Formula, Space group, Case, Theory, Result
orthorhombic tantalum sulfide Ta₃S₂, Aem2, absolute temperature 300 K, r2SCAN meta-GGA, frequency below which phonons contribute 50% of κ_L 56 cm⁻¹; frequency below which phonons contribute 90% of κ_L 131 cm⁻¹
K2NiF4-type C2S, -, holes, HSE06 with spin–orbit coupling, "S (600 K, doping 1e+18 cm⁻³) 728 μV/K; S (600 K, doping 1e+19 cm⁻³) 530 μV/K; S (600 K, doping 1e+20 cm⁻³) 334 μV/K; S (600 K, doping 1e+21 cm⁻³) 153 μV/K"